Calculated properties

LiNiScF₆ [P4₂nm] was studied in r²SCAN+U, where its electron density of states mass equals 3.9 m_e, its effective density of conduction states at 300 K equals 1.9e+20 per cm³, its distance to the next conduction band of its spin equals 0.00 eV, its distance to the conduction bottom of the other spin equals 0.80 eV, its hole mass equals 31 m_e and its hole density of states mass equals 18 m_e.
RbBeVSe₃ [Cmcm] was studied in r2SCAN, where its electron density of states mass equals 2.8 m_e, its effective density of conduction states at 300 K equals 1.2e+20 per cm³, its distance to the next conduction band of its spin equals 0.00 eV, its hole mass equals 0.97 m_e, its hole density of states mass equals 2.6 m_e and its effective density of valence states at 300 K equals 1.1e+20 per cm³.